Simulation summary

crystal; symmetry; system; theory; result
cesium silver bismuth bromide (Cs₂AgBiBr₆); Fm3̄m; (001) in-plane biaxial strain of +1.2%; LDA; "hole effective mass (harmonic mean over directions) 0.306 mₑ; E_strain 2.095 meV atom⁻¹; avg. in-plane stress (+ = tension) 0.788 GPa"
C2H4N4; P21/c; at 0.5 GPa; HSE06+D3(BJ); CBM effective mass 1.01 mₑ